Simulation summary

4H-SiC (P63mc), started as P63mc (form 1)
functional: PBEsol
total energy with respect to the P3m1 structure: -0.56 meV/atom